Simulation summary

crystal	symmetry	theory	remark	highest phonon wavenumber at q = 0 (without LO–TO splitting) [cm⁻¹]
Pt₄Pd	R3̄m	PET-MAD-S 1.6 (machine-learned potential)	without LO-TO splitting	191